Formula; Case; Functional; Remark; Substitution energy (P taken from gaseous PH3 minus 3/2 H2, Ti returned to solid Ti) [eV]
P_Ti in TiSi2(111) (C54 phase, Si-terminated, site depth 4.7 Å); axes a < b < c; rev-vdW-DF2; "this method missed its lab check on pure metals; the clean surface is partly reconstructed"; 3.59